| formula | symmetry | system | theory | remark | result | measured |
|---|---|---|---|---|---|---|
| Ag2InGaS4 | I-42m | - | CAM-B3LYP | - | computed Eg^dir 4.175 eV | - |
| YIn5AlN7 | R3m | under biaxial strain of +2% in the (0001) plane | PET-OMAD-S (machine-learned potential) | - | E_strain 11.08 meV/atom; average in-plane stress (tensile positive) 7.005 GPa | - |
| Ba2CuAgSb2 | P-6m2 | - | r²SCAN | - | computed E_gap 0.17 eV | - |
| Cu2CoSn | R3m | P = 2.5 GPa | CHGNet 0.3.0 (machine-learned potential) | - | V/N 13.7 Å^3/atom | - |
| Zr4GaSi | I422 | P = 1.5 GPa | optPBE-vdW | - | DOS within ~0.2 eV of EF 0.773 states/eV per atom | - |
| SrCdCu4O6 | Pmm2 | - | SevenNet-0 (machine-learned potential) | - | V/N 13.1 Å^3/atom | - |
| C4H10O | P1 | at 6 GPa | HSE06+D3(BJ) | - | lowest ω_opt(Γ) (< 0 if imaginary) 105.1 cm⁻¹ | - |
| Ag8Ge | I4/mmm | - | PBEsol | - | bulk modulus 114 GPa | - |
| LaMnNP | P4/nmm | under biaxial strain of -1.5% in the (001) plane | HSE06 | - | computed E_gap 0.00 eV | - |
| HgN3 | P2_1/c | P = 0.5 GPa | optB88-vdW | - | electron effective mass m* 1.73 m_e | - |
| SrIrNi | Imma | uniaxial strain ε = +0.8% along [100] | PET-OMat-S (machine-learned potential) | - | E_strain 0.624 meV/atom; tension-positive uniaxial stress 1.369 GPa | - |
| Mg2Sc2Ti | I4/mmm | - | LDA | doubtful: it includes the strain energy of another functional's geometry | heat of formation 0.01 eV/atom | - |
| beta-O | - | - | HSEsol | - | electron effective mass m* 2.63 m_e | - |
| Fe3Co3Ni2 | Fmmm | - | r²SCAN | doubtful: it relaxed to a cell whose proportions differ from the given one's by over 8% | net spin moment 1.99 Bohr magnetons per atom | - |
| SiCP2 | Pmn2_1 | - | r²SCAN | - | a-axis lattice constant 3.236 Å; b-axis length 5.506 Å; c 6.658 Å; volumetric mass density 2.857 g cm⁻³; mean nearest-neighbour distance 1.896 Å | - |
| wurtzite MgS | P6_3mc | initial structure: wurtzite | PBEsol | - | total (electronic + ionic) dielectric constant 6.7 | MgS (rock salt, Fm-3m): static permittivity 11 |